First-principles data

* amorphous InGaZnO4 of low density (4.75 g/cm³), In atom (bonded to 5 O; to 6 O without the defect; 2.14 Å from the defect) at an O vacancy (charge 0; the missing O was bonded to 1 In, 2 Ga and 1 Zn; nearest metals Ga at 1.6 Å, In at 2.1 Å, Ga at 2.2 Å, Zn at 2.5 Å and Ga at 2.9 Å): r2SCAN (remark: not checked against measurements; a learned potential made the glass; with the core hole its sign may differ) initial-state chemical shift of the In 1s binding energy from its mean in the defect-free film 0.09 eV, In 1s binding energy shift without final-state effects, relative to the same atom in the absence of the defect 0.36 eV